Simulation summary

| Formula | Space group | Functional | G [GPa] | Elastic modulus (E) [GPa] |
|---|---|---|---|---|
| Li₅Ga₁₁Sb₆SiSe₉S₃ | P1 | r²SCAN+rVV10 | 24 | 61 |
| Na2Sr3NdCuZn4Si5 | R3m | r²SCAN+rVV10 | 39 | 92 |
| AgMg2GaS4 | I-42m | DFT (r2SCAN) | 21 | 57 |
| MgGa₂SnN₄ | I4̄ | DFT (r2SCAN) | 85 | 218 |